Computed values

[PET-OMat-S (machine-learned potential)] BiSbI6, sheet (remark: doubtful: the cell and its end members may not have kept one structure): mixing enthalpy ΔH_mix with respect to BiI₃ and SbI₃ in the same 2D structure = 0.407 meV/atom